rMS-RPBEl run on Pt2Ta in I4/mmm, tetragonal (remark: doubtful: it includes the strain energy of another functional's geometry) finished: heat of formation = -0.77 eV per atom
N12 run on (001) GeSi2 surface in Pmna, orthorhombic, 5.5 Å film, hydrogen-capped finished: electron affinity = 2.94 eV
r²SCAN run on Pt2Pd4B in Fddd, neutral Pt vacancy, 28-atom cell finished: average outward movement of the atoms coordinating the defect site = 0.030 Å, maximum atomic displacement in the host lattice = 0.065 Å
r²SCAN run on (001) Ni5Pd2Co surface in Immm, orthorhombic, 7.5 Å film finished: DOS within ~0.2 eV of EF = 1.058 states/eV per atom, spin polarization near EF = -75.25 %, largest on-site spin moment = 1.927 μ_B
HSE06+D3(BJ) run on β-TcCl3, nanosheet, 1 layer (remark: doubtful) finished: electron affinity = 5.58 eV
r²SCAN run on Zn4AgCu3Hf4Mg4 in P-43m, cubic finished: V/N = 16.7 Å^3/atom
PBEsol run on (100) AlB2As3 surface in I-4m2, tetragonal, 3.5 Å film finished: ionization potential = 4.54 eV
HISS run on AgCuNiSn in R-3m, (10-10) surface, 3.8 Å film (remark: doubtful: it includes the strain energy of another functional's geometry) finished: specific surface energy = 1.18 J/m^2
HSE06 run on Rh2HgPdO6 in Cmmm, orthorhombic, P_O (2-fold site), 1 in 18 finished: DOS within ~0.4 eV of EF = 0.389 states/eV per atom
r²SCAN run on (100) CoRhSrAs2 surface in I-4m2, tetragonal, 3.9 Å film finished: net magnetic moment μ = 0.35 μB/atom
PBEsol+DMFT run on MnAgO2 in C2/m, monoclinic (remark: not the ground state) finished: maximum long-time d-shell magnetic moment in the paramagnetic phase = 3.896 μ_B, largest instantaneous d-shell magnetic moment = 3.975 μ_B
PBEsol run on (100) CuSr2Ge2O7 surface in P-421m, tetragonal, 12.4 Å film finished: net magnetic moment μ = 0.08 μB/atom
r²SCAN+rVV10 run on PdCoSi in P4/nmm, tetragonal, Al_Si, 1 in 8 finished: DOS within ~0.4 eV of EF = 0.628 states/eV per atom, spin polarization near EF = -61.02 %, M_tot per cell = 6.179 μ_B, largest on-site spin moment = 1.180 μ_B
SevenNet-l3i5 (machine-learned potential) run on Be3Li6SiGe2 in Imm2, orthorhombic finished: bulk modulus B0 = 70 GPa
PBEsol run on RhNiF6 in P312, trigonal finished: heat of formation = -1.56 eV per atom
SOGGA run on MnFe14Ge in Cmmm, neutral Fe vacancy (site 6 of 6), 32-atom cell, from the pure elements (remark: doubtful: it includes the strain energy of another functional's geometry) finished: formation energy E_f = 2.53 eV
r²SCAN run on (101) Zn4Cu5Ag surface in P4/mmm, tetragonal, 11.4 Å film (remark: doubtful: the k-mesh, or the interpolation on it, may be too coarse) finished: DOS within ~0.2 eV of EF = 0.245 states/eV per atom
PBEsol run on GaNi4Fe3 in I4/mmm, tetragonal, Ni_Ga^×, 32-atom cell finished: DOS within ~0.4 eV of EF = 0.846 states/eV per atom, spin polarization near EF = -45.99 %, M_tot per cell = 38.92 μ_B, largest on-site spin moment = 2.561 μ_B
r²SCAN+D3(BJ)-ATM+SOC run on CaYIr in F-43m, (110) surface, 11.9 Å film (remark: doubtful: it includes the strain energy of another functional's geometry) finished: specific surface energy = 1.12 J/m^2
r²SCAN+SOC run on (11-20) YLaGeSe surface in R3m, rhombohedral, 8.4 Å film finished: electron affinity = 3.41 eV
PBEsol run on PtRh2V3 in P4/mmm, tetragonal finished: lowest zone-center optical phonon frequency (negative if imaginary) = 82.48 cm^-1
HSE06 run on (110) CaSr2BN3 surface in P4/mmm, tetragonal, 10.4 Å film finished: ionization potential = 3.01 eV
PBEsol run on Y2Pd2Cu3 in C2/m finished: computed Eg = 0.00 eV
PBEsol run on (110) Rh5Y4Ca surface in P4/mmm, tetragonal, 9.6 Å film finished: computed Eg = 0.00 eV